| compound | case | functional | remark | upward displacement of the NH2 after 6.81 fs [Å] | upward displacement of the NH2 after 15.41 fs [Å] | upward displacement of the NH2 after 28.91 fs [Å] | upward displacement of the NH2 after 49.91 fs [Å] |
|---|---|---|---|---|---|---|---|
| amorphous Si2N2O with 1.7 NH2, 3.4 OH and 3.4 NH per nm² | recoil ejection of NH2 from the surface, kick along the outward normal to the group NH2 as a whole, which has 1 N-Si bond to the surface and whose N lies 0.66 Å below the highest atom, 1.18 nm² cell at 0 K, one trajectory after a recoil of 5.7 eV | r2SCAN molecular dynamics | a learned potential made the glass | 0.53 | 1.02 | 1.52 | 2.03 |